{"compound": "Ca2BiSbO6", "space_group": "C2/m", "method": "PBEsol", "volume [Å³/atom]": 14}